orthorhombic Mn$_{3}$P (space group Cmcm), uniaxial strain ∥ [010]: -1.6% by PBEsol → mean density of states in a window of roughly ±0.2 eV centred on E$_{F}$ 0.891 states/eV per atom, spin polarisation near the Fermi level -20.70 %, max. atomic spin moment m$_{s}$ 1.724 μ_B, energy relative to the unstrained structure 2.907 meV/atom, σ$_{uniaxial}$ (tensile > 0) -5.112 GPa
cubic Cs$_{3}$BiBr$_{6}$ (cesium hexabromobismuthate(III)) (space group Fm$\bar{3}$m) by r²SCAN+D4 → mean atomic volume 47.3 Å³ per atom